When the (100) surface of SrRuIrGa2 in I-4m2 (10.6 Å film) is calculated with r²SCAN+SOC (remark: doubtful: it includes the strain energy of another functional's geometry), the surface energy σ is 1.55 J/m².

We ran HSE06 on Rb3K2CuAsP in R3m and found that its isotropic shear modulus μ (Hill approximation) is 8.69 GPa, its Young's modulus E in the Hill approximation is 22.56 GPa, its alloy formation enthalpy from the R-3m parent compounds Rb3K2CuP2 and Rb3K2CuAs2 is 0.080 meV per atom, its Poisson's ratio νH in the Hill approximation is 0.299, its longitudinal acoustic velocity (polycrystalline average) is 3.062 km/s and its speed of sound (shear waves, polycrystal) is 1.640 km/s.

When the (001) face of Ti3Rh2Pt2 in C2/m (18.8 Å thin film) is calculated with SG4, the density of states within about 0.2 eV of the Fermi energy is 0.826 states/eV per atom.

When a neutral missing Ti atom (VTi) in TiRhCu4 in F-43m (supercell of 24 atoms) is calculated with HSE06, the density of states within about 0.4 eV of the Fermi energy is 0.498 states/eV per atom.

We ran PBE0-1/3 on YMoN3 in Ama2 and found that its calculated largest eigenvalue gap in the neighborhood of the Fermi level is 3.287 eV and its calculated ε(lowest unoccupied) − ε(highest occupied) is 3.287 eV.

When the (100) face of Au2CuIn in I4/mmm (6.3 Å thin film) is calculated with r2SCAN, the density of states within about 0.2 eV of the Fermi energy is 0.311 states/eV per atom.

When the (001) face of Ni2SnAs in Pmmn (6.5 Å thin film) is calculated with LDA, the calculated VBM–CBM gap is 0.00 eV.

We ran HSE06 on neutral S on the Pt site (SPt) in PtSTe in P2_1/m (supercell of 24 atoms) and found that its density of states within about 0.4 eV of the Fermi energy is 0.186 states/eV per atom.

When neutral Si on the Sn site (SiSn) (next to 1 Ge, 1 Si and 2 Sn) in Sn5Ge4Si3 in Cm (supercell of 36 atoms) is calculated with LDA, the density of states within about 0.4 eV of the Fermi energy is 0.156 states/eV per atom.

When a neutral Ge vacancy (site 2 of 2) in Sr2AuGe3 in Fmmm (24-atom cell) is calculated with HSE06, the density of states within about 0.4 eV of the Fermi energy is 0.242 states/eV per atom.

When the (11-20) face of Sr2IrZn in R3m (19.5 Å thin film) is calculated with HLE17, the work function is 3.08 eV.

When Cd replacing Ga (CdGa) (9-fold site) in CaAg6Ga4 in P-6m2 (1 in every 12 substituted) is calculated with PBEsol, the energy of substitution is 0.41 eV.